yttrium hafnium tantalum oxide (YHfTaO6) [#33]; hybrid DFT (HSE06); theoretical energy band gap: 6.05 eV
Cu5LiP2S8 [#6]; DD-r2SCANH with spin-orbit coupling; theoretical energy band gap: 2.34 eV
GaSb2SeS3Cl [#11]; G0W0 with spin-orbit coupling; theoretical energy band gap: 2.42 eV
Ti6CN5 [#12]; DFT (r2SCAN); theoretical energy band gap: 0.00 eV